Simulation summary

When GaBr2I (C2/m) is calculated with HSE06+D3, the mean bond length between the Ga site and its 6 nearest neighbours is 2.616 Å.

When Ga2Sb2Se3Te3 (No. 10) is calculated with r2SCAN+D3(BJ), the mean bond length between the Ga site and its 6 nearest neighbours is 2.874 Å.